TiAgZn in No. 129
functional: r2SCAN
absorption of a small sphere in water (400 to 700 nm): 17 μm²/μm³
absorption of a small sphere in water (700 to 1350 nm): 3.7 μm²/μm³

Sc2AlB2 in No. 65
functional: r2SCAN
absorption of a small sphere in water (400 to 700 nm): 14 μm²/μm³
absorption of a small sphere in water (700 to 1350 nm): 7.6 μm²/μm³

HfPd4Pt3 in No. 71
functional: r2SCAN
absorption of a small sphere in water (400 to 700 nm): 13 μm²/μm³
absorption of a small sphere in water (700 to 1350 nm): 3.5 μm²/μm³

SrAcGa3 in No. 63
functional: r2SCAN
absorption of a small sphere in water (400 to 700 nm): 15 μm²/μm³
absorption of a small sphere in water (700 to 1350 nm): 5.9 μm²/μm³